Calculated properties

crystal & space group & method & remark & E$_{f}$ [eV/atom] \\
\hline
hexagonal Y$_{3}$RuGa$_{3}$Ge$_{2}$ & No. 189 & MS-PBEl & doubtful: it includes the strain energy of another functional's geometry & -0.79 \\
Al4NP3 & R3m & PBEsol & - & -0.56 \\